First-principles data

cubic gallium phosphide, Ga-site Tc, charge -1, spin 1/2, about C3v symmetry, nucleus: Tc with 4 P at 2.29 to 2.33 Å, part of the defect and with the most spin
functional: HSE06
remark: transition-metal guests' couplings missed their lab check; the orbital term is left out, and may be large
⁹⁹Tc HFC tensor principal component closest to zero: 92.8 MHz
⁹⁹Tc hyperfine A-tensor eigenvalue with the middle absolute value: -225 MHz
⁹⁹Tc principal hyperfine coupling constant of largest magnitude: -225 MHz
core-polarization contribution to the ⁹⁹Tc isotropic hyperfine coupling: -39.7 MHz